Computed values

Al on N's site in a stack of amorphous ZrO2 between TiN(001) electrodes with 5.2 more O per nm², 1.8 Å from the electrode's outer plane at interface 1, at a site bonded to 5 Ti, 8.6×10¹³ per cm²; HSE06 (remark: one site in one model; the defect moves or rebonds away from this site; includes another atom's leaving its site; includes a wider rearrangement of the stack; a hybrid's energy for a metal is a doubtful reference; not checked against measurements); formation energy at the electrode's Fermi level (against fcc Al and N2 molecules): -1.27 eV
Si on Mo's site in a stack of monoclinic HfO2(010) between Mo(110) electrodes, outermost electrode layer at interface 1, site coordinated by 10 Mo + 1 O, 9.4×10¹³ cm⁻²; r²SCAN (remark: one site in one model; not checked against measurements); formation energy at the electrode's Fermi level (against Si and bcc Mo): -0.40 eV